DFT results

Formula, Space group, Method, Average volume of strontium atoms by Bader partitioning [Å3], Average volume of gold atoms by Bader partitioning [Å3], Average volume of silicon atoms by Bader partitioning [Å3]
monoclinic Sr2AuSi2, C2/m, r2SCAN meta-GGA, 20.1, 30.7, 28.9